DFT results

When an O atom (bonded to 2 Ga and 1 Zn; 2.91 Å from the defect) at interstitial H (charge +1; as a hydroxyl; nearest metals Zn at 2.3 Å, Zn at 2.4 Å, Ga at 2.5 Å, Zn at 2.6 Å and Ga at 2.7 Å) in amorphous In-Ga-Zn oxide (In:Ga:Zn = 1:3:6) is calculated with LAK on r2SCAN geometries (remark: such values missed their lab check; a learned potential made the glass), the ¹⁷O quadrupole coupling C_Q (eQV_zz/h) is 4.45 MHz.
When a gain peak (mostly the bend of OH bonded to Si; the lower in wavenumber of 2 such) in the infrared difference spectrum (after less before, reacting groups only, field normal to the surface, 20 cm-1 line width) of the step O-H* + SiMe3(NC4H8) → O-SiMe2(NC4H8)* + CH4 on amorphous SiO$_{2}$ with 4.1 OH/nm² (1.5 nm² cell) is calculated with r2SCAN+rVV10 (remark: not checked against measurements; one small patch, and a learned potential made the glass; the product may have lower forms), the IR intensity gained per cell (single-line equivalent at equal height) is 29 km/mol.
When a shorted capacitor of wurtzite Al0.67Sc0.33N (0001) between Al(111) electrodes (8 cation planes thick, ordered alloy with zigzag chains of the rarer cation, fcc Al strained to fit the film, abrupt single-domain model, polarized from bottom to top, with one N vacancy in the layer of cation plane 2 from the bottom, one per 55 Å², neutral cell, planes counted from the interface that the polarization points away from) is calculated with r2SCAN+rVV10 (remark: not checked against measurements; an electrode reconstructed), the out-of-plane polar cation–anion displacement in cation layer 1 is 0.39 Å, the out-of-plane polar cation–anion displacement in cation layer 2 is 0.48 Å, the out-of-plane polar cation–anion displacement in cation layer 3 is 0.53 Å, the out-of-plane polar cation–anion displacement in cation layer 4 is 0.52 Å, the out-of-plane polar cation–anion displacement in cation layer 5 is 0.52 Å and the out-of-plane polar cation–anion displacement in cation layer 6 is 0.51 Å.
When the band of the antisymmetric N-C stretch of CH3 bonded to N (one mode per cell) at the reacting site after the step O-H* + SiMe2(NMe2)2 → O-SiMe2(NMe2)* + HNMe2 on hydroxylated ($\bar{1}$11) face of monoclinic-phase HfO$_{2}$ with singly coordinated OH at 2.3 nm⁻² and bridging OH at 2.3 nm⁻² (1.3 nm² cell) is calculated with PBEsol (remark: not checked against measurements; the product may have lower forms), the IR intensity per cell from the dynamic dipole normal to the surface is 0.0 km/mol.
We ran r2SCAN+rVV10 on the band of the Hf-Cl stretch of Cl bonded to Hf (mixed with the motion of the slab's own bonds; the lower in wavenumber of 2 such; 2 modes per cell) at the reacting site after the step HfCl4 → HfCl3* + Cl* on clean Si(100)-p(2×2) with buckled dimers (1.2 nm² cell) (remark: the product may have lower forms) and found that its mean internuclear distance r of the bonds taking part in the stretch is 2.358 Å and its Cartesian harmonic force constant k coupling the two atoms along their bond is 11.2 eV/Å².
When Al(CH$_{3}$)$_{2}$ on the Al/Rh-terminated RhAl(110) surface at an initial Rh adatom coverage of 15.8 nm⁻² (1.01 nm² cell) is calculated with rev-vdW-DF2 (remark: an adsorbed state may be short-lived), the nearest-neighbour Al_ads–Rh_surf distance is 2.45 Å, the nearest-neighbour C_ads–Rh_surf distance is 2.17 Å, the length of the longest Al-C bond within the adsorbed species is 2.28 Å and the length of the longest C-H bond within the adsorbed species is 1.11 Å.
We ran r2SCAN on H interstitial near the Si(001) interface with Si$_{2}$N$_{2}$O (2.7 Å into the Si from interface 1, bonded to 1 N at charge +1, bonded to 1 Si at charge -1) (remark: one site in one model; its depth differs with its charge; the same calculation in HSE06 missed its lab check) and found that its effective U for charge state 0 is -0.42 eV.
We ran r2SCAN-D4/SMD//B3LYP-D4 on the aqueous cleavage of the Al-O bond of Al(OH)F(H2O)-OAl(OH)2(H2O) (a cluster model of Al2O3) by H2O2 (keeping its O-O bond) (3 further explicit waters, etchant at 1 mol/L, a path on which the metal first binds the new group) (remark: this method missed its lab check; the metal has fewer neighbors than in many solids, so may react far more easily than its film; the metal may hold too few waters; ωB97M-V's barriers on metals are below measured ones; forms with a further bridge, which can be much lower, were left out) and found that its ΔG‡ at 25 °C (maximum rise in G from the reactants or any prior minimum) is 45.2 kJ/mol and its log10(k$_{Eyring}$/s⁻¹) per bond at 25 °C with 1 mol/L etchant is 4.9.
When a Ga atom (bonded to 4 O at 1.79 to 1.92 Å) in In-Ga-O in the amorphous phase (In:Ga at. ratio 2:1) (defect-free, quenched sample 5) is calculated with r2SCAN with semicore states (remark: such values missed their lab check; a learned potential made the glass), the C_Q(⁷¹Ga) is -16.4 MHz.
When the reaction Hf(HCl)NCl* → HfNCl* + HCl* on Hf/N-terminated HfN(100) is calculated with harmonic transition-state theory on r2SCAN+rVV10//rev-vdW-DF2 (remark: the same calculation in rev-vdW-DF2 missed its lab check on barriers; freeing the products takes more than this barrier; a reactant or product has no intact minimum), the log10 k$_{fwd}$ (s⁻¹) at 200 °C is 9.5, the log10 k$_{fwd}$ (s⁻¹) at 300 °C is 10.1 and the log10 k$_{fwd}$ (s⁻¹) at 400 °C is 10.5.
We ran transition-state theory with Eckart tunneling on PW6B95-D3(BJ)//ωB97X-D3(BJ) on the gas-phase protolysis IrHF5 + H2 → IrH2F4 + HF (remark: the same calculation in ωB97M-V missed its lab check on rates; one step's saddle wasn't found in DFT; needs a change of spin, so may be far slower; a far lower saddle may exist; a path in another spin may be far faster; strong spin-orbit coupling is left out) and found that its doublet-channel log_10[k$_{∞}$(100 °C)/(cm³ molecule⁻¹ s⁻¹)] is -31.2, its doublet-channel log_10[k$_{∞}$(200 °C)/(cm³ molecule⁻¹ s⁻¹)] is -27.3, its doublet-channel log_10[k$_{∞}$(300 °C)/(cm³ molecule⁻¹ s⁻¹)] is -24.6 and its doublet-channel log_10[k$_{∞}$(400 °C)/(cm³ molecule⁻¹ s⁻¹)] is -22.6.
We ran r2SCAN on an In atom (bonded to 5 O; 3.42 Å from the defect) at an O vacancy (charge +2; the missing O was bonded to 3 Ga; nearest metals Ga at 2.2 Å, Ga at 2.3 Å, Ga at 2.3 Å, Ga at 3.4 Å and In at 3.4 Å) in In-Ga-O in the amorphous phase (In:Ga at. ratio 1:5) (remark: such values missed their lab check, which had only other elements; a learned potential made the glass; the sign means little, as η is near 1) and found that its ¹¹⁵In C_Q is 246 MHz and its quadrupole asymmetry parameter η is 0.94.